DFT results

HSE gives Cr_Si in β-Si₃N₄ (remark: this method missed its lab check) a highest stable charge of 1 e and a lowest stable charge of -2 e.

HSE predicts that I_Te in free-standing monolayer 2H-MoTe₂ has a highest stable charge of 1 e and a lowest stable charge of -1 e.

HSE predicts that Hᵢ in rhombohedral Sb₂Te₃ in R3̄m, no. 166 (remark: a lower state may be missing; a charge may not be stable; a further charge may be stable; this method missed its lab check) has a highest stable charge of 1 e and a lowest stable charge of -1 e.

DD-RSH-CAM gives Mnᵢ in monoclinic Ga₂O₃ (remark: a lower state may be missing; the carriers may be the host's own; a charge may not be stable; a further charge may be stable; this method missed its lab check) a highest stable charge of 6 e.

HSE predicts that Mn_Ga in GaN (remark: this method missed its lab check) has a highest stable charge of 2 e and a lowest stable charge of -1 e.

DD-RSH-CAM gives Na_Te in α-TeO₂ in P4₁2₁2, no. 92 a highest stable charge of 1 e and a lowest stable charge of -3 e.

r²SCAN with HSE06 band edges predicts that Crᵢ in anatase (TiO₂) (remark: a lower state may be missing; a further charge may be stable) has a highest stable charge of 6 e and a lowest stable charge of 1 e.

r²SCAN with HSE06 band edges predicts that Gd on Hf's site in HfO2 in Pca21 (remark: this method missed its lab check) has a highest stable charge of 1 e and a lowest stable charge of -1 e.

DD-RSH-CAM gives Be_In in ordered In₀.₁₂₅Al₀.₈₇₅N in Cm, no. 8 (ordered phase of the alloy) (remark: a lower state may be missing; a further charge may be stable; this method missed its lab check) a highest stable charge of 3 e and a lowest stable charge of -1 e.

r²SCAN with HSE06 band edges gives interstitial Na in diamond-cubic Ge in Fd-3m (remark: a lower state may be missing; this method missed its lab check) a highest stable charge of 1 e and a lowest stable charge of 0.00 e.

r²SCAN+rVV10 with HSE06 band edges gives Si_Se in cristobalite-like GeSe₂ in I4̄2d, no. 122 (remark: a further charge may be stable) a highest stable charge of 2 e and a lowest stable charge of -2 e.

DD-RSH-CAM predicts that Sb on Al's site in wurtzite AlN in P63mc (remark: a further charge may be stable) has a highest stable charge of 2 e.

r²SCAN with HSE06 band edges predicts that Si on Nb's site in B-Nb2O5 in C2/c (remark: this method missed its lab check) has a highest stable charge of 3 e and a lowest stable charge of -1 e.

DD-RSH-CAM gives Au_Zr in monoclinic ZrO₂ a highest stable charge of 1 e and a lowest stable charge of -3 e.

r²SCAN with HSE06 band edges predicts that Fᵢ in ordered Ge₀.₂₅Si₀.₇₅ in P4̄m2, no. 115 (ordered phase of the alloy) (remark: a lower state may be missing; this method missed its lab check) has a highest stable charge of 1 e and a lowest stable charge of -1 e.

HSE predicts that Pd on Zn's site in wurtzite ZnO in P63mc has a highest stable charge of 1 e.

HSE gives C_S in ordered GeSe₀.₇₅S₀.₂₅ in P1̄, no. 2 (ordered phase of the alloy) (remark: a further charge may be stable) a highest stable charge of 0.00 e and a lowest stable charge of -2 e.

DD-RSH-CAM predicts that Siᵢ in ZnTe (remark: a lower state may be missing; a further charge may be stable; this method missed its lab check) has a highest stable charge of 2 e.

r²SCAN with HSE06 band edges gives Bi_Hf in ordered Hf₀.₅Zr₀.₅O₂ in Cmmm, no. 65 (remark: this method missed its lab check) a highest stable charge of 1 e and a lowest stable charge of -1 e.

r²SCAN+rVV10 with HSE06 band edges gives Ruᵢ in wurtzite CdS (remark: a lower state may be missing; a charge may not be stable) a highest stable charge of 3 e.

DD-RSH-CAM gives Zn on Si's site in 4H-SiC in P63mc (on the 2b site with 4 C neighbours at a mean 1.89 Å) (remark: a charge may not be stable) a highest stable charge of 1 e and a lowest stable charge of -2 e.

r²SCAN with HSE06 band edges predicts that Sn on Se's site in zinc-blende ZnSe in F-43m (remark: a further charge may be stable) has a highest stable charge of 4 e.

r²SCAN with HSE06 band edges gives Fᵢ in quartz-type GeO₂ (remark: a lower state may be missing; the guest may have taken a host atom's site; a further charge may be stable) a highest stable charge of 2 e.

r²SCAN with HSE06 band edges gives In_Cu in Cu₂O in Pn3̄m, no. 224 (remark: a further charge may be stable; a charge may not be stable) a highest stable charge of 2 e.